Computed values

PBE0 run on AlTaO4 (Cmmm) finished: computed band gap = 4.33 eV
DFT-HSE06 run on W₃Te₂Se₄ (C2/m) finished: computed band gap = 0.00 eV
DFT-HSE06 run on Th₃Rh₃Sb₄ (I4̄3d) finished: computed band gap = 0.00 eV
DFT-HSE06 run on BeGa₂SiN₄ (Pna2₁) finished: computed band gap = 4.98 eV
DFT-r2SCAN run on YPu₂ (P6/mmm) finished: computed band gap = 0.00 eV
DFT-PBEsol run on Pb₁₂O₁₇ (P2/m) finished: computed band gap = 0.85 eV
G0W0 with spin-orbit coupling run on Ge₂Si (Imma) finished: computed band gap = 1.04 eV
DFT-HSE06 run on Na₂SiH₆ (P4₂/mnm) finished: computed band gap = 2.84 eV
DFT-HSE06 run on Cu₂Se (Pnnm) finished: computed band gap = 0.00 eV; vs lab value: Cu2Se (α, Fm-3m): band gap = 1.25 eV
DFT-r2SCAN run on Lu4Rh7Ge6 (Im-3m) finished: computed band gap = 0.00 eV
DFT-HSE06 run on SnV2O7 (Pa-3) finished: computed band gap = 4.27 eV
DD-r²SCANH with spin-orbit coupling run on SrZrN₂ (R3̄m) finished: computed band gap = 1.23 eV
DFT-HSE06 run on V₆Cu₇Al (C2/m) finished: computed band gap = 0.00 eV
r²SCAN+rVV10 run on Ca2LaN2 (R-3m) finished: computed band gap = 0.00 eV
DFT-HSE06 run on BaSrCu₂TeSeF₂ (P4/nmm) finished: computed band gap = 1.98 eV
r²SCAN+rVV10 run on LiCa3AlAs2Se2 (P2/m) finished: computed band gap = 1.39 eV